Computed values

crystal & method & remark & result \\
\hline
Nb3Sn(110) on top of Te(10-10) & r²SCAN+rVV10 with HSE06 band edges & this method failed a lab check: a barrier's change between two metals on one substrate & electron barrier 0.27 eV; hole barrier 0.14 eV \\
Mo3Si(111) on top of InSe(0001) (P-6m2) & r²SCAN+rVV10 with HSE06 band edges & this method failed a lab check: a barrier's change between two metals on one substrate & electron barrier -0.29 eV; hole barrier 1.39 eV \\
Fm-3m MgO(100) on P-6m2 WN(10-10) & r²SCAN+rVV10 & an idealized interface; this method failed its lab check & inverse interface capacitance with relaxed ions -3.7 m²/F; added equivalent oxide thickness with relaxed ions -1.3 Å \\
YGe on GaAs(110) & r²SCAN with HSE06 band edges & this method failed its lab check & electron barrier 0.27 eV; hole barrier 0.95 eV \\
Ge2As2Te5(0001)/CaCrO4(100) junction & r²SCAN+rVV10 & - & work of separation 0.31 J/m²; shortest distance across 3.04 Å; interface dipole -0.44 eV \\
BaNb4O6(001)/WSe2(0001) junction & r²SCAN+rVV10 & - & shortest distance across 2.86 Å; interface dipole -0.93 eV \\
TiN contact on AlGaN2(000-1) & r²SCAN with HSE06 band edges & this method failed its lab check & electron barrier 2.22 eV; hole barrier 1.97 eV \\
ZrRh3 on SiGe(001) & r²SCAN with HSE06 band edges & this method failed its lab check & electron barrier 0.62 eV; hole barrier 0.42 eV \\
BP(110)/MgWO4(010) & r²SCAN+rVV10 with HSE06 band edges & - & valence offset (film less substrate) 2.97 eV; conduction offset (film less substrate) 0.11 eV \\
rutile-structured SnO2(101) with an Au(111) overlayer & r²SCAN+rVV10 & this method failed a lab check: a work of adhesion's change between two substrates & work of separation 1.03 J/m²; work of adhesion (at most twice the metal's surface energy) 1.03 J/m²; contact angle 99 degrees \\
LaH2(110)/Ho2O2Se(0001) junction & r²SCAN+rVV10 & - & shortest distance across 2.22 Å; interface dipole -0.73 eV \\
In0.25Ga0.75P/GaP interface, coherently strained to (110)-oriented GaP & HSE06 + SOC & - & electron barrier from the first layer into the second 0.244 eV; hole barrier from the first layer into the second 0.176 eV; theoretical first layer's gap 1.799 eV; theoretical second layer's gap 2.218 eV \\